Computed values

Task: estimate the r²SCAN+rVV10 result for CCl4/α-cristobalite SiO2(101), single-silanol density 4.9 nm⁻² (molecular adsorption, coverage 0.61 nm⁻²).
Answer: shortest H-bond distance r(H···Cl), surface O-H donor 2.59 Å and largest C-Cl bond length change upon adsorption 0.015 Å

Q: What does r²SCAN+rVV10 give for acetylacetone (enol) adsorbed on β-Si3N4(0001) with 6.0 OH and 6.0 NH per nm² (molecular adsorption, coverage 0.67 nm⁻²) (remark: the surface is metastable, as it has a lower form)?
A: The closest H···O hydrogen-bonding contact, surface O-H as donor is 1.64 Å, the largest O-H bond length change upon adsorption is -0.020 Å, the largest C-O bond length change upon adsorption is 0.017 Å and the largest change in C-C bond length on adsorption is -0.012 Å.